When nickel at the (001) twist boundary (Σ5) of fcc rhodium (substituting for Rh, 1.38 solute atoms per nm²) is calculated with r²SCAN + Landauer transport (remark: this method missed its lab check on pure metals' clean boundaries; what a magnetic solute adds depends strongly on the functional; the functionals differ on the solute's moment; may not be converged), the AR_↑ is 0.871 fΩ m² and the specific resistance for spin-down electrons is 0.825 fΩ m².